Within GGA-PBEsol, InLiTe$_2$ (P3m1) is found to have a lowest Γ-point phonon frequency excluding acoustic modes (imaginary reported as negative) of 22.78 cm-1.

PtS2 (P-3m1) (+3% uniaxial strain along [1-100]) was studied in PBE+D3(BJ) (remark: doubtful: differences from other cells or methods may come from unequal k-meshes, smearings or other settings), where its lowest Γ-point phonon frequency excluding acoustic modes (imaginary reported as negative) equals 280.6 cm-1.